Simulation summary

r2SCAN+rVV10 gives cubic CsCu3Se3 (Pm-3n, no. 223) an E_f of -0.55 eV atom⁻¹.
r2SCAN predicts that hexagonal ZnMoN2 (P-6m2, no. 187) has an E_f of -0.36 eV atom⁻¹.
r2SCAN gives orthorhombic FeRhAs (Pnma, no. 62) an E_f of -0.19 eV atom⁻¹.
PBE gives orthorhombic BaAsCl (Pnma, no. 62) an E_f of -1.70 eV atom⁻¹.
PBEsol predicts that orthorhombic YFeH3 (Cmcm, no. 63) has an E_f of -0.46 eV atom⁻¹.
r2SCANh gives hexagonal KSnN (P63mc, no. 186) an E_f of -0.09 eV atom⁻¹.
r2SCAN gives hexagonal Hf5Ir3 (P63/mcm, no. 193) an E_f of -0.85 eV atom⁻¹.
r2SCAN gives Hf5Bi (P-62m) an E_f of 0.01 eV atom⁻¹.